Calculated properties

r²SCAN+rVV10 run on amorphous Al2O3 with 7.2 OH per nm², reaction [C4H9O3P]H* + MoOCl4 → [C4H9O3P]MoOCl3* + HCl at a full inhibitor layer of butylphosphonic acid (bound by BuPO3H2 + OH* → PC4H10O3* + H2O; 5.4 per nm²), less one molecule per cell,, 1.11 nm² cell (remark: not checked against measurements; a chelated product may be lower; one patch of a glass that a learned potential made; the reference layer relaxed to a lower form; the slab has a lower form) finished: ΔE, separated reactants → adsorbed products = -0.48 eV, E(separated products) − E(separated reactants) = -0.33 eV